Computed values

1. rhombohedral Ga3AlBN5 in R3m, rhombohedral: PET-MAD-S 1.6 (machine-learned potential) elastic constant C44 99.46 GPa, Poisson's ratio (Hill average) 0.348, Vickers hardness (empirical estimate) 10.73 GPa, longitudinal speed of sound in a polycrystal 7.654 km/s, transverse speed of sound in a polycrystal 3.696 km/s, elastic Debye temperature 571.8 K